[r2SCAN] Os3Ta (Pm-3m, cubic), (221) facet: vacuum work function = 4.65 eV
[r2SCAN] Al2AsRh5 (Pbam, orthorhombic): compression modulus = 213 GPa
[r2SCAN] AlLa4Mg3 (R-3m, rhombohedral): compression modulus = 37 GPa
[r2SCAN+rVV10] HgMgSe4Zn2 (I-42m, tetragonal), (102) facet: ionization potential = 5.99 eV
[r2SCAN] Sc3Hf2Sb3 (P63/mcm): rigidity modulus = 50 GPa, Young modulus = 128 GPa
[HSE06] Be36(CPN)(CN2)35 (Fmm2): theoretical energy gap = 4.04 eV
[r2SCAN] Mo3Si3Ti2 (I4/m, tetragonal), (112) facet: γ_surf = 2.37 J m⁻²
[r2SCAN+rVV10] antiperovskite AlCTb3: compression modulus = 83 GPa